First-principles data

PBEsol gives Ge4SiSn in Imm2, No. 44 (remark: doubtful) a shear modulus (Hill average) of 40.73 GPa, a Young's modulus (Hill average) of 101.0 GPa, a Poisson's ratio (Hill average) of 0.240, a Vickers hardness (empirical estimate) of 6.151 GPa, a longitudinal speed of sound in a polycrystal of 4.883 km/s and a transverse speed of sound in a polycrystal of 2.856 km/s.

LDA predicts that Cr substituting for Mo in TiMoS4 in P-6m2 (1 in 4) (remark: doubtful) has a density of states within about 0.4 eV of the Fermi level of 0.230 states/eV per atom.

LDA gives ordered Sc0.5Al0.5N(010) in Pna2_1, No. 33 (d_slab = 13.7 Å) (remark: doubtful: it includes the strain energy of another functional's geometry) a surface energy of 2.09 J/m².

PW91 gives ordered PtS0.5SeTe0.5 in P3m1, No. 156 a density of states within about 0.2 eV of the Fermi level of 0.316 states/eV per atom.

PBEsol gives vacancy-ordered double perovskite cesium chlorostannate(111) in Fm-3m, No. 225 (d_slab = 11.9 Å) an ionization potential of 6.85 eV.

MACE-MPA-0 (machine-learned potential) predicts that an O-on-N substitution (O(N)) in AlInNSb in R3m, No. 160 (1 out of 7) has a substitution energy of -2.92 eV.

r²SCAN+D3(BJ)-ATM predicts that the (11-20) surface of RbSbF6 in R-3 (7.7 Å film) has an electron affinity of 3.77 eV.

MACE-MPA-0 (machine-learned potential) gives CoO2Pt delafossite a volume of 10.9 Å³ per atom.

SevenNet-l3i5 (machine-learned potential) predicts that ordered Al1.5In0.5O3 in R3, No. 146 has a volume of 9.7 Å³ per atom.

PBEsol gives the (010) surface of InGa2Sb3 in Cm (20.2 Å film) an ionization potential of 4.39 eV.

PBEsol gives AlBNP(010) in Cm, No. 8 (d_slab = 4.6 Å) a mean distance to the nearest neighbour of 1.694 Å, a distance between the film's outermost nuclei of 3.984 Å and a shortest distance between two atoms of 1.435 Å.

PBE0@PBE predicts that a (111)-oriented surface of vacancy-ordered double perovskite caesium hexachloroplumbate(IV) (d_slab = 18.8 Å) has a calculated band gap of 3.36 eV.